First-principles data

r2SCAN ΔSCF predicts that the C-Ga pair (CO–GaHf) in ordered Hf0.5Zr0.5O2 [Pc] (polar orthorhombic phase, Hf and Zr in alternate (001) planes, charge +1, on the O site with 2 Hf at 2.12 to 2.24 Å and 2 Zr at 2.15 to 2.26 Å, atom: Zr with 6 O at 2.03 to 2.27 Å and 1 C at 2.36 Å, 2.3 Å from the defect) (remark: such values missed their lab check, which had only other elements) has an EB(Zr 3d) − EB(Zr 3d, perfect crystal) of -0.61 eV, an initial-state term of ΔEB(Zr 3d) (defective minus perfect crystal) of -0.34 eV and a final-state term of the Zr 3d CLS (referenced to the defect-free bulk) of -0.27 eV.